DFT results

At the DFT-r2SCAN level, a neutral Ga vacancy in Fe4GaGe3 (space group R3) (32-atom cell) shows an average DOS within approximately ±0.4 eV of the Fermi level of 0.600 states/eV per atom, a spin polarisation near the Fermi level of -41.21 %, a total magnetic moment per cell of 32.75 μB and a maximum local spin moment of 2.500 μB. At the PET-OMat-S (machine-learned potential) level, a (010)-oriented rhombohedral Al2 As1 Sb1 surface (space group No. 166) (7.6 Å thick film) shows a surface energy of 0.53 J/m2.